Calculated properties

Formula	Symmetry	Case	Method	Result
GaCo$_{4}$Mg$_{3}$	#123	same cell size and shape as Mg$_{3}$Rh$_{4}$Ga	DFT (PBEsol)	elastic stiffness c13 53.31 GPa; elastic stiffness c33 87.55 GPa; elastic stiffness c44 72.13 GPa; maximum local spin moment 0.890 μB; isotropic Poisson ratio (VRH) 0.239; polycrystalline longitudinal sound velocity 4.823 km s⁻¹
Ti$_{2}$C	#164	-	GFN1-xTB (tight binding)	Hill shear modulus 95.10 GPa; VRH-averaged elastic modulus E 247.3 GPa; elastic stiffness c11 328.8 GPa; elastic stiffness c12 130.5 GPa; elastic stiffness c13 145.4 GPa; elastic stiffness c33 358.9 GPa
PbGe$_{3}$C	#44	-	DFT (r2SCAN)	ρ$_{calc}$ 7.394 g/cm³; average nearest-neighbor distance ⟨d$_{NN}$⟩ 2.311 Å; unit-cell edge length a 3.277 Å; unit-cell parameter b 22.32 Å; cell length c 5.367 Å; average Pb-site bond length (8 nearest neighbors) 3.136 Å
TaNa$_{3}$F$_{8}$	#15	at 6 GPa	hybrid DFT (HSE06)	calculated min. direct gap 6.813 eV